monoclinic CdBaH4 (P21/m, #11)
functional: PBEsol
V/N: 14.3 Å³ per atom

cubic AlY3 (Pm-3m, #221)
functional: r2SCAN
density ρ: 4.43 g/cm3
energy above the lowest-energy combination of other phases: 64 meV/atom
cohesive energy E_c: 4.18 eV/atom
total density of states (TDOS) at E_F: 0.79 per eV per atom